Calculations on Rh4Pd2Pt (#160) with r2SCAN meta-GGA yield a volume of 14.3 Å³ per atom.